Computed values

Nb14Ba13O42 (#2) | DFT-HSE06 | magnetic moment per atom 0.06 Bohr magnetons per atom
L10 PtCr | DFT-r2SCAN | magnetic moment per atom 0.00 Bohr magnetons per atom
Fe2Li2Si3O10 (#1) | r2SCAN+U | magnetic moment per atom 0.00 Bohr magnetons per atom
SnHfO4 (#65) | DFT-r2SCAN | magnetic moment per atom 0.00 Bohr magnetons per atom
Mg3NiO4 (Pm-3m) | DFT-HSE06 | magnetic moment per atom 0.00 Bohr magnetons per atom
K3PO4 (#62) | DFT-r2SCAN | magnetic moment per atom 0.00 Bohr magnetons per atom
CrGeSbO6 (P42nm) | r2SCAN+U | magnetic moment per atom 0.00 Bohr magnetons per atom
Ru5La (#191) | DFT-r2SCAN | magnetic moment per atom 0.81 Bohr magnetons per atom
Rh6Ti2B (#225) | DFT-r2SCAN | magnetic moment per atom 0.00 Bohr magnetons per atom
neighborite (MgNaF3) | DFT-r2SCAN | magnetic moment per atom 0.00 Bohr magnetons per atom
Ni2Ge (#194) | DFT-r2SCAN | magnetic moment per atom 0.00 Bohr magnetons per atom
Pd6FeTa (#123) | DFT-r2SCAN | magnetic moment per atom 0.50 Bohr magnetons per atom
NdSb3Te6 (#160) | r2SCAN+rVV10 (remark: 4f moments left out) | magnetic moment per atom 0.00 Bohr magnetons per atom
SnPt5P (#123) | DFT-r2SCAN | magnetic moment per atom 0.00 Bohr magnetons per atom
HgCd4S5 (I-4) | r2SCAN+rVV10 | magnetic moment per atom 0.00 Bohr magnetons per atom
CdZn3Se4 (P-43m) | DFT-HSE06 | magnetic moment per atom 0.00 Bohr magnetons per atom
Mn5Ga2B2 (Cmce) | DFT-r2SCAN | magnetic moment per atom 0.00 Bohr magnetons per atom
VLi2F5 (#15) | r2SCAN+U | magnetic moment per atom 0.00 Bohr magnetons per atom
Rh3Fe13 (#123) | DFT-r2SCAN | magnetic moment per atom 2.45 Bohr magnetons per atom
Cu2AlS3 (Cc) | DFT-r2SCAN | magnetic moment per atom 0.00 Bohr magnetons per atom
Cr7(PO4)6 (P-1) | DFT-HSE06 | magnetic moment per atom 0.00 Bohr magnetons per atom
Mo5Cu4O17 (#2) | DFT-r2SCAN | magnetic moment per atom 0.00 Bohr magnetons per atom
RbOF (I4mm) | DFT-r2SCAN | magnetic moment per atom 0.00 Bohr magnetons per atom
CoIn2 (Fddd) | DFT-PBEsol | magnetic moment per atom 0.00 Bohr magnetons per atom
NaK2Sb (#63) | r2SCAN+rVV10 | magnetic moment per atom 0.00 Bohr magnetons per atom
Ag2MgSiSe3S (Pc) | DFT-r2SCAN | magnetic moment per atom 0.00 Bohr magnetons per atom
Pt3Nb2 (#71) | DFT-r2SCAN | magnetic moment per atom 0.00 Bohr magnetons per atom
rock salt MgSe (#225) | r2SCAN+rVV10 | magnetic moment per atom 0.00 Bohr magnetons per atom
Ruddlesden-Popper Ba2SnO4 (I4/mmm) | r2SCAN+rVV10 | magnetic moment per atom 0.00 Bohr magnetons per atom
PdAg2P2O7 (#15) | r2SCAN+rVV10 | magnetic moment per atom 0.00 Bohr magnetons per atom
BaTl2Te2 (#166) | DFT-r2SCAN | magnetic moment per atom 0.00 Bohr magnetons per atom
TiHfP (#62) | DFT-r2SCAN (remark: the magnetic order is undecided) | magnetic moment per atom 0.07 Bohr magnetons per atom